First-principles data

Ti₂SnO₆ (space group P3̄1m) by DFT-r2SCAN (remark: has imaginary modes; without LO-TO splitting) → highest zone-center phonon 743 cm⁻¹
barium divanadate (Ba₂V₂O₇) (space group P1̄) by DFT-r2SCAN → electronic permittivity 3.67, ionic permittivity 10.7, refractive index 1.92, birefringence 0.138, reflectance below the gap 0.099, electronic polarisability 19.9 Å³ per formula unit
SnSi₂S₆ (space group C2/c), T/K = 600 by DFT-r2SCAN → cubic forces at classical thermal displacements percent of harmonic 23, four phonon percent of heat carrying phonons scattering 23, tunnelling percent of conductivity 16
Sr₆Cr₉O₂S₂₂ (space group R3̄), T/K = 600 by DFT-r2SCAN (remark: metallic, and in good metals electrons carry most of the heat; the lattice part leaves out scattering by electrons, so may be too high) → lattice thermal conductivity within one 100 nm grain (a) 0.71 W/(m K), lattice thermal conductivity within one 100 nm grain (b) 0.71 W/(m K), lattice thermal conductivity within one 100 nm grain (c) 0.48 W/(m K)
Na4Ga3Ge3O12I (space group P-43n) by DFT-r2SCAN → vibrational free energy (50 K) 65 meV/atom, vibrational free energy (100 K) 63 meV/atom, vibrational free energy (200 K) 50 meV/atom, vibrational free energy (298 K) 30 meV/atom, vibrational free energy (600 K) -67 meV/atom, vibrational free energy (1000 K) -252 meV/atom
LuBi₂O₄I (space group P4/mmm) by DFT-r2SCAN → nearest neighbours (Bi–O) 2.23 Å, nearest neighbours (Lu–O) 2.36 Å, nearest neighbours (Bi–I) 3.64 Å
Sr2Zr3O8 (space group C2/m), at 300 K by DFT-r2SCAN → lattice thermal conductivity 6.5 W/(m K), isotopically pure lattice thermal conductivity 6.5 W/(m K), lattice thermal conductivity in 100 nm grains 4.0 W/(m K), lattice thermal diffusivity 3.0 mm²/s, isochoric heat capacity 2.14 MJ/(m³ K), heat capacity weighted anharmonic linewidth percent of frequency 2.2
Ca2SiSe4 (space group Pnma), at 600 K by r²SCAN+rVV10 → lattice thermal conductivity within one 100 nm grain (a) 0.71 W/(m K), lattice thermal conductivity within one 100 nm grain (b) 0.99 W/(m K), lattice thermal conductivity within one 100 nm grain (c) 1.4 W/(m K)